Simulation summary

titanium tungsten carbide TiWC₂ (R3̄m) / PBEsol / lattice constant a 3.042 Å / lattice constant c 15.02 Å / density 10.59 g/cm³ / mean distance to the nearest neighbour 2.153 Å / mean distance from W to its 6 nearest neighbours 2.164 Å
In2PAs (R3m) / PBE / volume 28 Å³ per atom